Simulation summary

r2SCAN gives the (100) face of Ga4SiS4 [Pa-3, #205] a surface energy of 0.8 J/m2. r2SCAN+rVV10 predicts that the (101) face of zinc oxysulphate [P21/m, #11] has a surface energy of 0.7 J/m2. r2SCAN predicts that the (010) face of Y3ZnN [Pnma, #62] has a surface energy of 1.3 J/m2. r2SCAN gives the (11-22) face of AlB2-type tantalum diboride a surface energy of 1.7 J/m2. r2SCAN gives the (11-2) face of magnesium pyrovanadate [C2/c, #15] (remark: perhaps lowered by a distortion) a surface energy of 0.8 J/m2. r2SCAN predicts that the (110) face of AgMg2GaSe4 [I-42m, #121] has a surface energy of 0.5 J/m2. r2SCAN predicts that the (103) surface of La2TlIn [P4/mmm] has a surface energy of 0.9 J/m2. r2SCAN+rVV10 predicts that the (001) face of Cs2SnSe3 [C2/m, #12] has a surface energy of 0.2 J/m2. r2SCAN predicts that the (111) face of In4GeS4 [Pa-3, #205] has a surface energy of 0.6 J/m2. PBEsol gives the (101) face of TiIrGe [Ima2, #46] a surface energy of 1.7 J/m2. RPBE predicts that the (111) face of CuAl2-type iron hemiboride has a surface energy of 2.5 J/m2. PBEsol predicts that the (110) face of platinum digermanide [Pnnm, #58] has a surface energy of 1.0 J/m2. r2SCAN+rVV10 gives the (011) face of SbPO2F6 [P-1, #2] a surface energy of 0.1 J/m2. r2SCAN+rVV10 predicts that the (101) face of kesterite Ag2ZnSiS4 has a surface energy of 0.6 J/m2. r2SCAN predicts that the (112) face of zincospiroffite (Zn2Te3O8) has a surface energy of 0.4 J/m2. r2SCAN predicts that the (0001) face of Rb3ScV2O8 [P-3m1, #164] (remark: may be polar) has a surface energy of 0.7 J/m2.